DFT results

Hf2LaO12Sr2TlZr2 (space group P1), temperature: 300; HSE; lattice thermal conductivity in HSE06 at 300 K in the best direction 2.24 W/(m K); mean lattice thermal conductivity with one isotope of each element at 300 K by the Boltzmann equation in HSE06 2.11 W/(m K); share of the heat-carrying phonons' scattering that is by four-phonon collisions at 300 K by the Boltzmann equation in HSE06 9.2 %; free path beyond which half of the heat is carried at 300 K by the Boltzmann equation in HSE06 31.9 nm; lattice thermal conductivity along a at 300 K by the Boltzmann equation in HSE06 2.08 W/(m K); lattice thermal conductivity along b at 300 K by the Boltzmann equation in HSE06 2.03 W/(m K)
NbRuSi (space group P-62m); anisotropic Eliashberg theory in r²SCAN; superconducting temperature by anisotropic Eliashberg theory in r2SCAN 14.5 K; vs measured: NbRuSi (TiFeSi type, oI36, Ima2): superconducting temperature = 2.65 K
Pa3Rh3Sb4 (space group I-43d); r²SCAN, of the electrons alone, at long wavelengths; birefringence 0.000; refractive index 5.532
GaLiN3Nb (space group P21); TASK; computed excess of the least direct gap over the band gap in TASK 0.11 eV
NaS2Sn (space group Fd-3m); G₀W₀@r²SCAN; narrowing of the bands at the Fermi level by G0W0 from r2SCAN -1 %; occupied bandwidth by G0W0 from r2SCAN 1.12 eV; quasiparticle weight Z at the Fermi level by G0W0 from r2SCAN 0.63
GaMg2N12Ti9 (space group P-3m1); r²SCAN; least plasma energy over polarisations 5.09 eV; ratio of the second-greatest to the greatest of the three principal plasma energies 1; share of sunlight that a flat surface absorbs 45 %; transmittance of daylight through a film 10 nm thick 74 %; plasmonic quality −ε1/ε2 at 633 nm 0.22; reflectance at 633 nm 27 %
LuBiB15C11N15H26Te3 (space group P1); r²SCAN with spin-orbit coupling; spin splitting at the valence edge in r2SCAN 0.000 meV; linear coefficient of the valence edge's spin splitting in r2SCAN 0.06 eV Å; share of Rashba's pattern in the valence edge's spins in r2SCAN 50 %; share of the valence edge's spins on one axis in r2SCAN 100 %; overall share of the valence edge's spins on one axis in r2SCAN 53 %
BiNa2Rb (space group Fm-3m); r²SCAN+rVV10; volume 31.3 Å³/atom
F6MgMnNa2 (space group Pna21); r²SCAN+U; lowest optical vibration 60 cm⁻¹
F12NiP4 (space group I-43m); the Bethe-Salpeter equation for an X-ray absorption spectrum (on r²SCAN's bands); cross-section at the first peak of the P K edge by the Bethe-Salpeter equation 1.04 Mb
Ag3Pb2Si3P6 (space group I-43m); r²SCAN+rVV10; computed band gap 0.72 eV
2H-AlAuO2 (space group P63/mmc); HSE; computed band gap 1.79 eV